Simulation summary

compound & symmetry & case & method & electron work function [eV] \\
\hline
PdNiIn3 & P3m1 & (11-20) face, slab thickness = 6.7 Å & revPBE & 3.99 \\